| Crystal | Space group | Functional | Remark | Formation energy [eV per atom] |
|---|---|---|---|---|
| V2PSe2 | R-3m | MACE-MPA-0 (machine-learned potential) | doubtful: it includes the strain energy of another functional's geometry | -0.65 |
| HfZr2N | Cmmm | SevenNet-l3i5 (machine-learned potential) | - | -0.84 |
| Cu4CrTe3Se | Cm | SOGGA11 | doubtful: it includes the strain energy of another functional's geometry | -0.13 |
| PPbF7 | P-1 | rVV10 | - | -2.61 |
| Ta3Mo2Rh | P4/mmm | LDA | doubtful: it includes the strain energy of another functional's geometry | -0.27 |
| Sc2SbO2 | I4/mmm | BEEF-vdW | - | -2.59 |
| Mg2HfAsO6 | R3 | r2SCAN | - | -2.63 |
| Ga5Al2P4Sb3 | R3m | PET-OMAD-S (machine-learned potential) | - | -0.21 |
| CaLaRu4Ge4 | P4/mmm | PBEsol | - | -0.59 |
| Pb3Cd2S5 | I4/mmm | r2SCAN+rVV10 | doubtful: it includes the strain energy of another functional's geometry | -0.70 |
| KGaSnS4 | I-4 | BEEF-vdW | - | -0.81 |
| Fe2Rh5Pt | I4/mmm | MS-PBEl | doubtful: it includes the strain energy of another functional's geometry | -0.14 |
| As2O2Se | I4/mmm | PBEsol | - | -0.59 |
| Hf4VSSe9 | P3m1 | r2SCAN+D3(BJ) | - | -1.40 |
| Fe3N2 | R-3c | PBEsol | - | -0.11 |
| Cd3SbCl3 | Pm-3m | r2SCAN | - | -0.81 |